Computed values

Formula & Case & Theory & Remark & Si–H bond length in charge state +1 [Å] & Harmonic Si-H stretch wavenumber, charge state +1 [cm-1] & Anharmonic Si-H stretch LVM frequency, charge state +1 [cm-1] & Harmonic Si–²H stretching frequency, charge state +1 [cm-1] & Anharmonic ν(Si-D), q = +1 [cm-1] \\
\hline
Si-site S complexed with H in the vicinity of the Si(001)–Si4O5N2 interface & 2.9 Å into the Si from interface 1 & r2SCAN & one site in one model; this method missed its lab check & 1.479 & 2217 & 2137 & 1595 & 1554 \\